gallium on the silicon site near the interface of Si3N4 on polar-face GaN, 4.0 Å into amorphous Si3N4 from interface 1 (Ga face, (0001), of GaN), site bonded to 4 N
functional: DFT-HSE06
remark: one site in one model; a metastable level; the glass itself may hold the carrier; this method missed its lab check
Et − Ev (0/-1), GaN: 0.82 eV
depth of the (0/-1) level below the GaN conduction band minimum: 2.39 eV
Et − Ev (0/-1), a-Si3N4: 0.41 eV
conduction band minimum of amorphous Si3N4 minus the (0/-1) charge transition level: 4.03 eV

Ga-site vacancy close to the interface of SiO2 on the polar GaN faces, at a depth of 3.3 Å in GaN, measured from interface 1 between its Ga face (0001) and SiO2
functional: TASK
remark: one site in one model; the same calculation in HSE06 missed its lab check
Et − Ev (0/-1), GaN: 0.31 eV
Et − Ev (-1/-2), GaN: 1.09 eV
Et − Ev (-2/-3), GaN: 1.65 eV

V_N near the Al2SiO5/GaN(0001) interface, 0.8 Å into GaN from interface 2, N-face GaN (000-1) / Al2SiO5, mixed 3 Ga, 1 Si coordination
functional: DFT-r2SCAN
remark: one site in one model; includes a wider rearrangement of the stack; the same calculation in HSE06 missed its lab check
Et − Ev (+3/+1), GaN: 0.18 eV

H-decorated V_O near the interface between Al2O3 and GaN(0001), GaN(000-1)/a-Al2O3, N face, interface 2, distance 1.1 Å into a-Al2O3
functional: DFT-HSE06
remark: one site in one model; a metastable level; the passivant doesn't stay bonded at the defect; includes a wider rearrangement of the stack; its depth differs with its charge; this method missed its lab check
Et − Ev (+2/+1), GaN: 0.54 eV
Et − Ev (0/-1), GaN: 3.14 eV